Calculated properties

[linear response in r2SCAN] HoS (space group Fm-3m): EPC constant λ = 0.73
[DFT (r2SCAN)] CdIr3O8 (space group Cmmm): bulk modulus K = 233 GPa
[DFT (r2SCAN)] MgNi (space group P4/mmm, no. 123): volume = 13.6 Å^3/atom
[DFT (r2SCAN)] TaCuSi (space group I4/mmm, no. 139): volume = 13.8 Å^3/atom